DFT results

Compound  Functional  Remark  Reaction energy with each species adsorbed separately [eV]
H loss from cyclo[CH2CH2CH2CHCH]* to the surface, giving cyclo[CH2CH2CHCHCH]* + H*, on Cu(111)  r²SCAN+rVV10//rev-vdW-DF2  not checked against measurements  0.49